Relaxed structures from a DFT study of these cases:
- H2O adsorbed on a full inhibitor layer of bis(dimethylamino)dimethylsilane (bound by SiMe2(NMe2)2 → SiC6H17N2* + ½ H2; 1.2 per nm²) on bare Pt(111)
- the reaction C6H17N2Si* + H2O → SiMe2(NMe2)2 + OH* at a full inhibitor layer of bis(dimethylamino)dimethylsilane (bound by SiMe2(NMe2)2 → SiC6H17N2* + ½ H2; 1.2 per nm²) on bare Pt(111)

They can include metastable forms and reference structures, such as a clean host or a free molecule. Learned potentials proposed many of the starting structures, and made any amorphous part.

A slab (C12H34N4Pt100Si2), relaxed in r2SCAN+rVV10 with the first 50 atoms held:
152
Lattice="13.878 0 0 -6.939 12.0187 0 0 0 27.5" pbc="T T F"
Pt 0 1.602 6
Pt 2.776 1.602 6
Pt 5.551 1.602 6
Pt 8.327 1.602 6
Pt 11.102 1.602 6
Pt -1.388 4.006 6
Pt 1.388 4.006 6
Pt 4.163 4.006 6
Pt 6.939 4.006 6
Pt 9.715 4.006 6
Pt -2.776 6.41 6
Pt 0 6.41 6
Pt 2.776 6.41 6
Pt 5.551 6.41 6
Pt 8.327 6.41 6
Pt -4.163 8.814 6
Pt -1.388 8.814 6
Pt 1.388 8.814 6
Pt 4.163 8.814 6
Pt 6.939 8.814 6
Pt -5.551 11.217 6
Pt -2.776 11.217 6
Pt 0 11.217 6
Pt 2.776 11.217 6
Pt 5.551 11.217 6
Pt 1.388 0.801 8.266
Pt 4.163 0.801 8.266
Pt 6.939 0.801 8.266
Pt 9.715 0.801 8.266
Pt 12.49 0.801 8.266
Pt 0 3.205 8.266
Pt 2.776 3.205 8.266
Pt 5.551 3.205 8.266
Pt 8.327 3.205 8.266
Pt 11.102 3.205 8.266
Pt -1.388 5.609 8.266
Pt 1.388 5.609 8.266
Pt 4.163 5.609 8.266
Pt 6.939 5.609 8.266
Pt 9.715 5.609 8.266
Pt -2.776 8.012 8.266
Pt 0 8.012 8.266
Pt 2.776 8.012 8.266
Pt 5.551 8.012 8.266
Pt 8.327 8.012 8.266
Pt -4.163 10.416 8.266
Pt -1.388 10.416 8.266
Pt 1.388 10.416 8.266
Pt 4.163 10.416 8.266
Pt 6.939 10.416 8.266
Pt 0.012 0.004 10.476
Pt 2.792 0.041 10.527
Pt -1.388 2.404 10.47
Pt 6.967 2.38 10.542
Pt 9.7 2.392 10.527
Pt -2.769 4.816 10.477
Pt 0.039 4.792 10.529
Pt 5.516 4.772 10.524
Pt 8.313 4.808 10.491
Pt -1.386 7.215 10.484
Pt 1.396 7.214 10.48
Pt 4.168 7.195 10.478
Pt 6.94 7.191 10.5
Pt 9.715 7.207 10.509
Pt -5.535 9.606 10.49
Pt -2.778 9.619 10.495
Pt 0.001 9.643 10.531
Pt 2.782 9.633 10.534
Pt 5.575 9.599 10.492
Pt -1.355 12.013 10.536
Pt 4.149 11.997 10.533
Pt 1.412 2.42 10.593
Pt 4.157 2.402 10.583
Pt 2.775 4.775 10.591
Pt 1.405 12.016 10.647
Pt -0.034 1.586 12.747
Pt 11.15 1.61 12.746
Pt -1.427 4.021 12.748
Pt 9.726 4.049 12.748
Pt 2.797 6.438 12.75
Pt 1.379 8.781 12.748
Pt 4.219 8.772 12.75
Pt -5.543 11.165 12.749
Pt 5.611 11.182 12.749
Pt 5.55 1.594 12.765
Pt 6.958 4.032 12.764
Pt -2.779 6.419 12.796
Pt -0.032 6.439 12.753
Pt 5.583 6.409 12.778
Pt 8.341 6.415 12.803
Pt -4.151 8.797 12.802
Pt -1.399 8.795 12.781
Pt 6.973 8.787 12.794
Pt -2.775 11.183 12.766
Pt 8.385 1.611 12.946
Pt 2.734 1.569 12.952
Pt 1.334 4.049 12.958
Pt 4.194 4.023 12.976
Pt -0.013 11.192 12.97
Pt 2.844 11.17 12.953
C 4.189 4.033 15.037
C -0.009 11.18 15.031
H 0.497 1.083 15.153
N 2.584 1.504 15.168
N 8.534 1.693 15.163
H 10.619 2.117 15.158
N 1.228 4.183 15.167
H 0.58 6.188 15.222
H 3.604 9.029 15.219
N 2.955 11.034 15.163
H 11.476 0.432 15.296
H -0.351 2.765 15.318
H 7.327 3.409 15.285
H 2.335 6.009 15.254
H 1.85 9.208 15.258
H -3.15 11.806 15.295
H 4.671 1.312 15.396
H 6.445 1.884 15.37
H 5.081 3.52 15.401
H 9.573 3.509 15.364
H -0.846 4.449 15.376
H 4.272 5.069 15.381
H -0.092 10.144 15.376
H 5.027 10.766 15.387
H -5.399 11.708 15.364
H -0.901 11.694 15.396
C 1.406 0.738 15.645
C 9.707 2.46 15.645
C 1.4 5.589 15.63
C 2.786 9.629 15.629
C 3.768 0.798 15.714
C 7.345 2.396 15.701
Si 2.672 3.236 15.688
C -0.081 3.741 15.707
C 4.262 11.481 15.703
Si 1.508 11.978 15.682
H 1.317 0.815 16.736
H 9.792 2.384 16.737
H 1.368 5.629 16.726
H 2.821 9.59 16.725
H 3.716 0.74 16.809
H 7.384 2.45 16.796
H -0.052 3.728 16.805
H 4.229 11.514 16.799
C 2.653 3.217 17.567
C 1.524 11.996 17.562
H 7.553 0.45 17.936
H 3.561 2.743 17.944
H 1.525 10.974 17.946
H 9.314 0.499 18.005
H 1.8 2.699 18.009
H 2.654 4.24 17.951

A slab (C12H36N4OPt100Si2), relaxed in r2SCAN+rVV10 with the first 50 atoms held:
155
Lattice="13.878 0 0 -6.939 12.0187 0 0 0 27.5" pbc="T T F"
Pt 0 1.602 6
Pt 2.776 1.602 6
Pt 5.551 1.602 6
Pt 8.327 1.602 6
Pt 11.102 1.602 6
Pt -1.388 4.006 6
Pt 1.388 4.006 6
Pt 4.163 4.006 6
Pt 6.939 4.006 6
Pt 9.715 4.006 6
Pt -2.776 6.41 6
Pt 0 6.41 6
Pt 2.776 6.41 6
Pt 5.551 6.41 6
Pt 8.327 6.41 6
Pt -4.163 8.814 6
Pt -1.388 8.814 6
Pt 1.388 8.814 6
Pt 4.163 8.814 6
Pt 6.939 8.814 6
Pt -5.551 11.217 6
Pt -2.776 11.217 6
Pt 0 11.217 6
Pt 2.776 11.217 6
Pt 5.551 11.217 6
Pt 1.388 0.801 8.266
Pt 4.163 0.801 8.266
Pt 6.939 0.801 8.266
Pt 9.715 0.801 8.266
Pt 12.49 0.801 8.266
Pt 0 3.205 8.266
Pt 2.776 3.205 8.266
Pt 5.551 3.205 8.266
Pt 8.327 3.205 8.266
Pt 11.102 3.205 8.266
Pt -1.388 5.609 8.266
Pt 1.388 5.609 8.266
Pt 4.163 5.609 8.266
Pt 6.939 5.609 8.266
Pt 9.715 5.609 8.266
Pt -2.776 8.012 8.266
Pt 0 8.012 8.266
Pt 2.776 8.012 8.266
Pt 5.551 8.012 8.266
Pt 8.327 8.012 8.266
Pt -4.163 10.416 8.266
Pt -1.388 10.416 8.266
Pt 1.388 10.416 8.266
Pt 4.163 10.416 8.266
Pt 6.939 10.416 8.266
Pt 0.012 0.003 10.477
Pt 2.791 0.041 10.527
Pt -1.388 2.403 10.471
Pt 6.966 2.38 10.542
Pt 9.7 2.391 10.528
Pt -2.768 4.814 10.478
Pt 0.04 4.79 10.531
Pt 5.516 4.771 10.524
Pt 8.313 4.808 10.492
Pt -1.385 7.213 10.484
Pt 1.397 7.214 10.48
Pt 4.168 7.194 10.479
Pt 6.941 7.19 10.501
Pt 9.716 7.206 10.51
Pt -5.535 9.605 10.491
Pt -2.78 9.619 10.492
Pt 0.002 9.644 10.528
Pt 2.783 9.633 10.535
Pt 5.576 9.599 10.492
Pt -1.356 12.013 10.534
Pt 4.149 11.997 10.534
Pt 1.412 2.42 10.596
Pt 4.156 2.401 10.583
Pt 2.776 4.774 10.592
Pt 1.405 12.016 10.648
Pt -0.035 1.586 12.748
Pt 11.15 1.607 12.747
Pt 9.726 4.046 12.749
Pt 2.798 6.435 12.749
Pt 1.379 8.779 12.747
Pt -5.544 11.164 12.748
Pt 5.609 11.18 12.75
Pt 5.55 1.592 12.764
Pt -1.426 4.02 12.75
Pt 6.959 4.029 12.763
Pt -2.781 6.416 12.799
Pt -0.03 6.436 12.755
Pt 5.584 6.406 12.777
Pt 8.341 6.413 12.804
Pt -4.152 8.796 12.806
Pt -1.4 8.799 12.771
Pt 4.218 8.769 12.752
Pt 6.972 8.786 12.795
Pt -2.776 11.182 12.764
Pt 2.734 1.568 12.955
Pt 8.386 1.608 12.95
Pt 1.336 4.05 12.967
Pt 4.196 4.019 12.976
Pt -0.014 11.192 12.968
Pt 2.84 11.164 12.957
C 4.202 4.019 15.036
H -0.919 7.826 15
C -0.026 11.193 15.03
H 0.491 1.104 15.152
N 2.583 1.498 15.164
N 8.536 1.69 15.162
H 10.625 2.094 15.161
N 1.246 4.185 15.167
H 2.373 6.001 15.242
H 3.553 9.005 15.214
N 2.937 11.021 15.16
H 11.472 0.401 15.302
H -0.361 2.798 15.322
H 7.343 3.416 15.284
H 0.615 6.194 15.267
H 1.799 9.213 15.274
H -3.16 11.792 15.289
H 4.667 1.294 15.404
H 6.448 1.897 15.371
H 5.091 3.498 15.394
H 9.593 3.497 15.367
H -0.818 4.497 15.403
H 4.293 5.052 15.385
H -0.141 10.166 15.394
H 5.005 10.729 15.385
H -5.421 11.713 15.357
H -0.909 11.731 15.378
C 1.397 0.745 15.64
C 9.716 2.446 15.646
C 1.444 5.588 15.636
C 2.748 9.618 15.63
C 3.76 0.782 15.713
C 7.353 2.403 15.699
Si 2.682 3.229 15.69
C -0.068 3.766 15.717
C 4.248 11.452 15.703
Si 1.495 11.975 15.685
H -2.128 7.902 15.886
O -1.166 7.861 15.944
H 1.311 0.82 16.731
H 9.798 2.366 16.738
H 1.435 5.622 16.732
H 2.791 9.581 16.725
H 3.701 0.719 16.806
H 7.394 2.457 16.794
H -0.027 3.745 16.813
H 4.214 11.48 16.8
C 2.667 3.203 17.568
C 1.513 11.988 17.563
H 7.564 0.481 17.94
H 3.575 2.723 17.939
H 1.461 10.964 17.937
H 9.325 0.446 18.01
H 1.814 2.684 18.01
H 2.672 4.222 17.958

A slab (C12H36N4OPt100Si2), relaxed in r2SCAN+rVV10 with the first 50 atoms held:
155
Lattice="13.878 0 0 -6.939 12.0187 0 0 0 27.5" pbc="T T F"
Pt 0 1.602 6
Pt 2.776 1.602 6
Pt 5.551 1.602 6
Pt 8.327 1.602 6
Pt 11.102 1.602 6
Pt -1.388 4.006 6
Pt 1.388 4.006 6
Pt 4.163 4.006 6
Pt 6.939 4.006 6
Pt 9.715 4.006 6
Pt -2.776 6.41 6
Pt 0 6.41 6
Pt 2.776 6.41 6
Pt 5.551 6.41 6
Pt 8.327 6.41 6
Pt -4.163 8.814 6
Pt -1.388 8.814 6
Pt 1.388 8.814 6
Pt 4.163 8.814 6
Pt 6.939 8.814 6
Pt -5.551 11.217 6
Pt -2.776 11.217 6
Pt 0 11.217 6
Pt 2.776 11.217 6
Pt 5.551 11.217 6
Pt 1.388 0.801 8.266
Pt 4.163 0.801 8.266
Pt 6.939 0.801 8.266
Pt 9.715 0.801 8.266
Pt 12.49 0.801 8.266
Pt 0 3.205 8.266
Pt 2.776 3.205 8.266
Pt 5.551 3.205 8.266
Pt 8.327 3.205 8.266
Pt 11.102 3.205 8.266
Pt -1.388 5.609 8.266
Pt 1.388 5.609 8.266
Pt 4.163 5.609 8.266
Pt 6.939 5.609 8.266
Pt 9.715 5.609 8.266
Pt -2.776 8.012 8.266
Pt 0 8.012 8.266
Pt 2.776 8.012 8.266
Pt 5.551 8.012 8.266
Pt 8.327 8.012 8.266
Pt -4.163 10.416 8.266
Pt -1.388 10.416 8.266
Pt 1.388 10.416 8.266
Pt 4.163 10.416 8.266
Pt 6.939 10.416 8.266
Pt 0.012 0.005 10.477
Pt 2.792 0.042 10.529
Pt -1.388 2.404 10.47
Pt 6.967 2.381 10.543
Pt 9.7 2.392 10.527
Pt -2.769 4.816 10.478
Pt 0.04 4.792 10.529
Pt 5.516 4.772 10.524
Pt 8.312 4.809 10.492
Pt -1.387 7.216 10.483
Pt 1.396 7.215 10.479
Pt 4.168 7.196 10.478
Pt 6.94 7.192 10.5
Pt 9.714 7.206 10.507
Pt -5.536 9.609 10.489
Pt -2.777 9.621 10.495
Pt 0.001 9.644 10.53
Pt 2.782 9.634 10.534
Pt 5.575 9.6 10.492
Pt -1.353 12.014 10.537
Pt 4.149 11.998 10.533
Pt 1.413 2.42 10.597
Pt 4.157 2.402 10.585
Pt 2.776 4.775 10.591
Pt 1.405 12.016 10.651
Pt -0.033 1.586 12.749
Pt 11.15 1.611 12.745
Pt -1.428 4.023 12.748
Pt 9.725 4.051 12.747
Pt 2.796 6.439 12.748
Pt 1.378 8.783 12.748
Pt 4.218 8.774 12.75
Pt 5.61 11.183 12.749
Pt 5.55 1.596 12.766
Pt 6.957 4.033 12.765
Pt -2.779 6.422 12.797
Pt -0.033 6.441 12.751
Pt 5.583 6.41 12.777
Pt 8.34 6.416 12.804
Pt -4.157 8.797 12.795
Pt -1.397 8.797 12.783
Pt 6.971 8.789 12.796
Pt -5.544 11.166 12.75
Pt -2.776 11.187 12.764
Pt 2.734 1.569 12.961
Pt 8.383 1.613 12.95
Pt 1.334 4.05 12.96
Pt 4.193 4.025 12.977
Pt -0.013 11.193 12.977
Pt 2.843 11.172 12.956
C 4.186 4.046 15.037
C -0.004 11.179 15.038
H 10.622 2.124 15.148
H -2.417 9.362 15.134
H 0.515 1.061 15.164
N 2.596 1.512 15.165
N 8.537 1.697 15.163
N 1.224 4.184 15.161
H 2.314 6.02 15.25
H 0.556 6.184 15.222
H 3.612 9.034 15.221
N 2.957 11.037 15.161
H 11.472 0.44 15.305
H -0.341 2.75 15.312
H 7.325 3.41 15.284
H 1.856 9.207 15.254
H 4.687 1.324 15.355
H 6.449 1.881 15.395
H 5.079 3.538 15.405
H 9.575 3.515 15.364
H -0.853 4.43 15.373
H 4.264 5.084 15.376
H -0.067 10.143 15.388
H 5.031 10.775 15.378
H -5.355 11.702 15.383
H -0.903 11.674 15.411
H -3.142 11.809 15.368
C 9.712 2.465 15.64
C 1.383 5.591 15.626
H -3.788 8.993 15.609
C 2.789 9.631 15.628
C 1.431 0.733 15.653
C 3.792 0.825 15.718
C 7.351 2.401 15.707
Si 2.672 3.244 15.689
C -0.081 3.729 15.703
C 4.264 11.484 15.702
Si 1.51 11.983 15.688
O -2.977 9.411 15.928
H 1.348 0.815 16.743
H 9.803 2.386 16.731
H 1.353 5.629 16.721
H 2.821 9.593 16.723
H 3.763 0.818 16.814
H 7.404 2.463 16.801
H -0.05 3.715 16.799
H 4.233 11.507 16.799
C 2.647 3.232 17.567
C 1.531 12.003 17.565
H 7.558 0.453 17.94
H 3.565 2.781 17.949
H 2.622 4.256 17.947
H 1.534 10.982 17.95
H 9.32 0.508 18.006
H 1.805 2.695 18.008

A slab (C12H34N4Pt100Si2), relaxed in r2SCAN+rVV10 with the first 50 atoms held:
152
Lattice="13.878 0 0 -6.939 12.0187 0 0 0 27.5" pbc="T T F"
Pt 0 1.602 6
Pt 2.776 1.602 6
Pt 5.551 1.602 6
Pt 8.327 1.602 6
Pt 11.102 1.602 6
Pt -1.388 4.006 6
Pt 1.388 4.006 6
Pt 4.163 4.006 6
Pt 6.939 4.006 6
Pt 9.715 4.006 6
Pt -2.776 6.41 6
Pt 0 6.41 6
Pt 2.776 6.41 6
Pt 5.551 6.41 6
Pt 8.327 6.41 6
Pt -4.163 8.814 6
Pt -1.388 8.814 6
Pt 1.388 8.814 6
Pt 4.163 8.814 6
Pt 6.939 8.814 6
Pt -5.551 11.217 6
Pt -2.776 11.217 6
Pt 0 11.217 6
Pt 2.776 11.217 6
Pt 5.551 11.217 6
Pt 1.388 0.801 8.266
Pt 4.163 0.801 8.266
Pt 6.939 0.801 8.266
Pt 9.715 0.801 8.266
Pt 12.49 0.801 8.266
Pt 0 3.205 8.266
Pt 2.776 3.205 8.266
Pt 5.551 3.205 8.266
Pt 8.327 3.205 8.266
Pt 11.102 3.205 8.266
Pt -1.388 5.609 8.266
Pt 1.388 5.609 8.266
Pt 4.163 5.609 8.266
Pt 6.939 5.609 8.266
Pt 9.715 5.609 8.266
Pt -2.776 8.012 8.266
Pt 0 8.012 8.266
Pt 2.776 8.012 8.266
Pt 5.551 8.012 8.266
Pt 8.327 8.012 8.266
Pt -4.163 10.416 8.266
Pt -1.388 10.416 8.266
Pt 1.388 10.416 8.266
Pt 4.163 10.416 8.266
Pt 6.939 10.416 8.266
Pt 0.013 0.001 10.477
Pt 2.792 0.043 10.531
Pt 6.967 2.378 10.543
Pt 9.699 2.389 10.528
Pt 12.489 2.401 10.47
Pt -2.771 4.813 10.478
Pt 0.037 4.79 10.527
Pt 5.519 4.771 10.524
Pt 8.314 4.806 10.492
Pt -1.388 7.213 10.483
Pt 1.397 7.212 10.48
Pt 4.17 7.193 10.479
Pt 6.941 7.189 10.501
Pt 9.713 7.206 10.509
Pt -5.535 9.605 10.49
Pt -2.779 9.618 10.495
Pt 0.001 9.64 10.529
Pt 2.784 9.631 10.534
Pt 5.576 9.597 10.492
Pt -1.355 12.011 10.536
Pt 4.15 11.995 10.533
Pt 1.412 2.421 10.595
Pt 4.16 2.402 10.581
Pt 2.777 4.775 10.589
Pt 1.405 12.012 10.646
Pt -0.035 1.58 12.748
Pt 11.15 1.605 12.748
Pt -1.428 4.016 12.747
Pt -0.031 6.434 12.75
Pt 2.798 6.432 12.748
Pt 1.38 8.776 12.746
Pt 5.612 11.177 12.75
Pt 5.549 1.59 12.765
Pt 6.96 4.028 12.765
Pt 9.726 4.045 12.752
Pt -2.779 6.415 12.796
Pt 5.585 6.404 12.779
Pt 8.342 6.41 12.805
Pt -4.151 8.793 12.803
Pt -1.399 8.792 12.778
Pt 4.221 8.766 12.751
Pt 6.974 8.782 12.796
Pt -5.543 11.158 12.752
Pt -2.776 11.177 12.769
Pt 8.386 1.608 12.947
Pt 2.733 1.559 12.953
Pt 1.335 4.04 12.956
Pt 4.195 4.018 12.974
Pt -0.013 11.189 12.966
Pt 2.846 11.164 12.951
C 4.187 4.035 15.034
C -0.009 11.168 15.027
H 0.498 1.081 15.148
N 2.584 1.504 15.17
N 8.53 1.684 15.164
H 10.614 2.113 15.164
N 1.226 4.182 15.165
H 0.572 6.186 15.218
H 3.616 9.028 15.222
N 2.957 11.03 15.161
H 11.472 0.434 15.295
H -0.351 2.761 15.315
H 7.323 3.4 15.284
H 2.328 6.011 15.251
H 1.86 9.199 15.255
H -3.15 11.807 15.3
H 4.67 1.313 15.405
H 6.441 1.874 15.362
H 5.081 3.528 15.403
H 9.566 3.502 15.377
H -0.848 4.445 15.372
H 4.265 5.074 15.372
H -0.085 10.13 15.365
H 5.03 10.77 15.38
H -5.398 11.709 15.375
H -0.903 11.675 15.396
C 1.405 0.741 15.647
C 1.394 5.589 15.627
C 2.793 9.625 15.629
C 3.766 0.799 15.719
C 7.339 2.386 15.698
C 9.701 2.452 15.652
Si 2.671 3.238 15.686
C -0.082 3.738 15.705
C 4.263 11.482 15.7
Si 1.506 11.969 15.681
H 1.31 0.826 16.737
H 9.785 2.369 16.743
H 1.362 5.63 16.723
H 2.825 9.587 16.725
H 3.711 0.74 16.813
H 7.373 2.438 16.793
H -0.055 3.725 16.802
H 4.232 11.512 16.797
C 2.653 3.223 17.566
C 1.52 11.979 17.56
H 7.57 0.472 17.938
H 3.557 2.74 17.944
H 2.666 4.247 17.946
H 1.472 10.955 17.936
H 9.332 0.438 18.009
H 1.795 2.716 18.01

A slab (C6H18N2OPt100Si), relaxed in r2SCAN+rVV10 with the first 50 atoms held:
128
Lattice="13.878 0 0 -6.939 12.0187 0 0 0 27.5" pbc="T T F"
Pt 0 1.602 6
Pt 2.776 1.602 6
Pt 5.551 1.602 6
Pt 8.327 1.602 6
Pt 11.102 1.602 6
Pt -1.388 4.006 6
Pt 1.388 4.006 6
Pt 4.163 4.006 6
Pt 6.939 4.006 6
Pt 9.715 4.006 6
Pt -2.776 6.41 6
Pt 0 6.41 6
Pt 2.776 6.41 6
Pt 5.551 6.41 6
Pt 8.327 6.41 6
Pt -4.163 8.814 6
Pt -1.388 8.814 6
Pt 1.388 8.814 6
Pt 4.163 8.814 6
Pt 6.939 8.814 6
Pt -5.551 11.217 6
Pt -2.776 11.217 6
Pt 0 11.217 6
Pt 2.776 11.217 6
Pt 5.551 11.217 6
Pt 1.388 0.801 8.266
Pt 4.163 0.801 8.266
Pt 6.939 0.801 8.266
Pt 9.715 0.801 8.266
Pt 12.49 0.801 8.266
Pt 0 3.205 8.266
Pt 2.776 3.205 8.266
Pt 5.551 3.205 8.266
Pt 8.327 3.205 8.266
Pt 11.102 3.205 8.266
Pt -1.388 5.609 8.266
Pt 1.388 5.609 8.266
Pt 4.163 5.609 8.266
Pt 6.939 5.609 8.266
Pt 9.715 5.609 8.266
Pt -2.776 8.012 8.266
Pt 0 8.012 8.266
Pt 2.776 8.012 8.266
Pt 5.551 8.012 8.266
Pt 8.327 8.012 8.266
Pt -4.163 10.416 8.266
Pt -1.388 10.416 8.266
Pt 1.388 10.416 8.266
Pt 4.163 10.416 8.266
Pt 6.939 10.416 8.266
Pt 0.001 0 10.494
Pt 2.774 0.037 10.529
Pt 5.552 0.001 10.494
Pt -1.386 2.401 10.494
Pt 6.945 2.403 10.494
Pt 9.721 2.409 10.502
Pt -2.77 4.813 10.489
Pt 0.036 4.779 10.533
Pt 5.524 4.784 10.531
Pt 8.32 4.809 10.5
Pt -1.392 7.211 10.521
Pt 1.395 7.202 10.494
Pt 4.171 7.206 10.493
Pt 6.939 7.199 10.501
Pt 9.71 7.206 10.509
Pt -5.541 9.611 10.489
Pt -2.775 9.603 10.527
Pt -0.023 9.596 10.533
Pt 2.779 9.613 10.497
Pt 5.564 9.611 10.503
Pt 1.394 12.013 10.497
Pt 4.168 12.016 10.506
Pt 1.409 2.41 10.618
Pt 4.148 2.41 10.589
Pt 2.777 4.777 10.592
Pt -0.016 6.414 12.745
Pt -2.775 11.194 12.744
Pt -0.048 1.57 12.772
Pt 5.598 1.59 12.756
Pt 8.345 1.598 12.784
Pt 11.091 1.59 12.79
Pt -1.432 3.998 12.762
Pt 6.969 4.006 12.779
Pt 9.71 4 12.784
Pt -2.798 6.387 12.786
Pt 2.795 6.442 12.755
Pt 5.573 6.42 12.777
Pt 8.326 6.402 12.798
Pt -4.192 8.796 12.789
Pt 1.411 8.821 12.765
Pt 4.179 8.817 12.782
Pt 6.938 8.8 12.788
Pt -5.574 11.177 12.756
Pt 0.026 11.218 12.764
Pt 2.784 11.213 12.789
Pt 5.543 11.201 12.789
Pt -1.395 8.804 12.89
Pt 2.774 1.568 12.966
Pt 1.358 4.016 12.969
Pt 4.217 4.026 12.966
O -1.403 8.796 14.877
C 4.287 4.07 15.026
N 2.823 1.479 15.143
N 1.312 4.1 15.147
H -2.221 8.336 15.11
H -2.778 11.86 15.243
H 0.767 0.936 15.295
H 4.96 1.418 15.265
H -0.189 2.593 15.307
H 2.33 5.98 15.262
H 0.564 6.078 15.251
H 5.214 3.595 15.36
H -0.776 4.249 15.374
H 4.335 5.112 15.355
H -5.034 11.616 15.364
C 4.095 0.863 15.63
C 1.418 5.509 15.632
C 1.732 0.628 15.687
Si 2.806 3.215 15.687
C 0.03 3.583 15.696
H 4.097 0.828 16.724
H 1.396 5.529 16.727
H 1.735 0.664 16.782
H 0.067 3.57 16.79
C 2.766 3.188 17.558
H 3.667 2.704 17.941
H 2.776 4.209 17.944
H 1.904 2.677 17.99

A molecule (C6H18N2Si), relaxed in r2SCAN+rVV10:
27
C6H18N2Si
Si -0.117 0.318 0.469
C -1.712 0.303 1.447
H -2.46 -0.355 0.998
H -1.508 -0.071 2.454
C 1.052 1.55 1.257
H 2.027 1.559 0.765
H 1.212 1.37 2.322
H 0.627 2.553 1.16
C -1.655 1.478 -1.567
N -0.512 0.687 -1.168
C 0.51 0.639 -2.193
H -2.098 1.079 -2.488
H -2.425 1.464 -0.796
H -1.391 2.529 -1.763
H 0.915 1.635 -2.428
H 0.104 0.224 -3.125
H 1.334 0.001 -1.871
C 1.709 -1.617 1.36
N 0.686 -1.207 0.424
C 0.088 -2.33 -0.268
H 2.507 -2.167 0.846
H 1.314 -2.279 2.146
H 2.161 -0.753 1.845
H 0.847 -2.888 -0.832
H -0.665 -1.978 -0.974
H -0.391 -3.039 0.425
H -2.157 1.295 1.556

A slab (C6H18N2OPt100Si), relaxed in r2SCAN+rVV10 with the first 50 atoms held:
128
Lattice="13.878 0 0 -6.939 12.0187 0 0 0 27.5" pbc="T T F"
Pt 0 1.602 6
Pt 2.776 1.602 6
Pt 5.551 1.602 6
Pt 8.327 1.602 6
Pt 11.102 1.602 6
Pt -1.388 4.006 6
Pt 1.388 4.006 6
Pt 4.163 4.006 6
Pt 6.939 4.006 6
Pt 9.715 4.006 6
Pt -2.776 6.41 6
Pt 0 6.41 6
Pt 2.776 6.41 6
Pt 5.551 6.41 6
Pt 8.327 6.41 6
Pt -4.163 8.814 6
Pt -1.388 8.814 6
Pt 1.388 8.814 6
Pt 4.163 8.814 6
Pt 6.939 8.814 6
Pt -5.551 11.217 6
Pt -2.776 11.217 6
Pt 0 11.217 6
Pt 2.776 11.217 6
Pt 5.551 11.217 6
Pt 1.388 0.801 8.266
Pt 4.163 0.801 8.266
Pt 6.939 0.801 8.266
Pt 9.715 0.801 8.266
Pt 12.49 0.801 8.266
Pt 0 3.205 8.266
Pt 2.776 3.205 8.266
Pt 5.551 3.205 8.266
Pt 8.327 3.205 8.266
Pt 11.102 3.205 8.266
Pt -1.388 5.609 8.266
Pt 1.388 5.609 8.266
Pt 4.163 5.609 8.266
Pt 6.939 5.609 8.266
Pt 9.715 5.609 8.266
Pt -2.776 8.012 8.266
Pt 0 8.012 8.266
Pt 2.776 8.012 8.266
Pt 5.551 8.012 8.266
Pt 8.327 8.012 8.266
Pt -4.163 10.416 8.266
Pt -1.388 10.416 8.266
Pt 1.388 10.416 8.266
Pt 4.163 10.416 8.266
Pt 6.939 10.416 8.266
Pt 0.005 0.005 10.495
Pt 2.777 0.043 10.54
Pt 5.554 0 10.492
Pt -1.384 2.402 10.494
Pt 6.942 2.403 10.495
Pt 9.718 2.409 10.503
Pt -2.774 4.813 10.493
Pt 0.035 4.783 10.531
Pt 5.528 4.784 10.527
Pt 8.32 4.81 10.5
Pt -1.397 7.205 10.487
Pt 1.392 7.215 10.514
Pt 4.175 7.208 10.488
Pt 6.945 7.204 10.499
Pt 9.71 7.212 10.508
Pt -5.541 9.62 10.492
Pt -2.782 9.618 10.488
Pt 0.007 9.601 10.542
Pt 2.766 9.604 10.54
Pt 5.563 9.614 10.499
Pt 1.392 12.015 10.506
Pt 4.166 12.014 10.5
Pt 1.411 2.416 10.617
Pt 4.147 2.408 10.591
Pt 2.779 4.78 10.575
Pt -0.045 6.423 12.736
Pt 2.809 6.429 12.725
Pt -0.043 1.581 12.771
Pt 5.595 1.593 12.762
Pt 8.342 1.603 12.789
Pt 11.092 1.601 12.786
Pt -1.437 4.005 12.762
Pt 6.975 4.011 12.779
Pt 9.711 4.009 12.785
Pt -2.793 6.41 12.794
Pt 5.585 6.425 12.77
Pt 8.335 6.41 12.797
Pt -4.169 8.807 12.794
Pt -1.416 8.809 12.773
Pt 4.199 8.822 12.77
Pt 6.956 8.808 12.785
Pt -5.565 11.186 12.76
Pt -2.764 11.186 12.762
Pt 0.001 11.23 12.782
Pt 2.793 11.235 12.784
Pt 5.55 11.211 12.785
Pt 1.39 8.83 12.882
Pt 2.776 1.574 12.972
Pt 1.35 4.033 12.961
Pt 4.224 4.027 12.956
O 1.39 8.682 14.865
C 4.298 4.086 15.016
N 2.798 1.519 15.147
N 1.323 4.163 15.13
H 2.374 6.036 15.201
H 0.616 6.163 15.197
H 1.465 9.594 15.177
H 0.732 1.008 15.277
H 4.931 1.431 15.291
H -0.204 2.687 15.333
H 5.217 3.597 15.35
H 4.364 5.129 15.34
H -2.831 11.886 15.267
H -0.759 4.356 15.369
H -5.09 11.673 15.381
C 1.459 5.583 15.584
C 1.688 0.691 15.688
C 4.055 0.89 15.651
Si 2.802 3.261 15.679
C 0.036 3.681 15.698
H 4.044 0.862 16.746
H 1.443 5.627 16.678
H 1.676 0.744 16.782
H 0.082 3.691 16.792
C 2.757 3.246 17.55
H 3.659 2.77 17.939
H 2.759 4.271 17.927
H 1.896 2.734 17.982
